Ag3ClBr2 [P-3m1], Zn replacing Ag (next to 3 Br and 3 Cl), 1 in 12 by DFT-PBE → calculated widest gap near the Fermi level 0.417 eV, calculated gap between filled and empty levels 0.000 eV
La4N3H3 (100) [P2/m], 6.0 Å film by PET-OMAD-S (machine-learned potential) → surface energy 0.55 J/m2
ordered LiAl0.75Ga0.25O2 [P1] by DFT-PBEsol → volume 10.3 Å³/atom
ordered SnS0.5Te0.5 (11-20) [R-3m], 8.5 Å film by PW91 → electron affinity 3.86 eV
PtRu2GaAl2 [Cmmm] by DFT-PBE → volume 13.9 Å³/atom
PbSnSSe (11-20) [R3m], 8.5 Å film by DFT-PBE → calculated smallest direct gap 1.185 eV
La3ScGa2Te9 [P31m] by PET-MAD-S 1.6 (machine-learned potential) (remark: doubtful: it includes the strain energy of another functional's geometry) → formation energy -1.16 eV/atom
bcc indium, Ag on a lattice site, 1 in 32 by DFT-PBEsol (remark: doubtful) → density of states within about 0.4 eV of the Fermi level 0.472 states/eV per atom
yttrium niobate (100) [P21], 10.4 Å film by DFT (r2SCAN) → electron affinity 3.88 eV
α-quartz germanium dioxide (0001) [P3221], 9.6 Å film by DFT (r2SCAN) → calculated band gap 3.92 eV [experiment: bulk GeO2 (hexagonal, quartz type, P3121): band gap 6.6 eV]
B20 RuGe (001), 4.8 Å film by WC (remark: doubtful: it includes the strain energy of another functional's geometry) → surface energy 1.41 J/m2
gallium(III) selenide, (010) surface slab, about 12 Å thick, with S for the outermost Se by PBE0@PBE → electron affinity 3.64 eV
GeSi5N8 [Pm], C substituting for N (site 6 of 8), 1 in 24 by DFT (r2SCAN) → net spin moment of the cell 1 μB, largest spin moment on one atom 0.408 μB
HfSnSi2O8 [P-1] by DFT-PBE → electron effective mass 0.37 m_e
ordered InGa0.5Al0.5O3 [P-6m2], neutral vacant O site (next to 1 Ga and 3 In), 30-atom cell, from the pure elements by MACE-MPA-0+D3(BJ) (machine-learned potential) → formation energy 5.04 eV
NaCl-type hafnium carbide (001), 4.7 Å film by DFT-PBE → surface energy 1.84 J/m2 [experiment: HfC (phase not stated): mean surface energy 2.13 J/m² (1723 K, multiphase equilibrium)]